Calculated properties

We ran LAK on r2SCAN geometries on an O atom (bonded to 1 In, 1 Ga and 2 Zn; 2.59 Å from the defect) at an O vacancy holding two H (charge 0; as two H on metals; the missing O was bonded to 2 In, 1 Ga and 1 Zn; nearest metals In at 2.1 Å, Zn at 2.2 Å, Ga at 2.3 Å, In at 2.6 Å and Zn at 3.0 Å) in a-InGaZnO4 (remark: such values missed their lab check; a learned potential made the glass) and found that its ¹⁷O quadrupolar coupling constant C_Q is -2.53 MHz.